At the r2SCAN+rVV10 level, the reaction MoO2Cl2 → MoO2Cl* + Cl* at a full inhibitor layer of (dimethylamino)trimethylsilane (bound by SiMe3(NMe2) + H* → SiC3H9* + C2H7N; 3.1 per nm²) on hydroxylated monoclinic HfO2(-111), with 2.3 terminal OH and 2.3 bridging OH per nm² (1.31 nm² cell) (remark: not checked against measurements; the top may be a constrained point on the way into the layer; the top of the way in, as none of the reaction's own was located) shows an E_TS − E(separated reactants) of 0.23 eV.